We ran EV93 on a thin (110)-oriented layer of Y4RuCu3 (~7 Å thick) and found that its WF is 2.93 eV.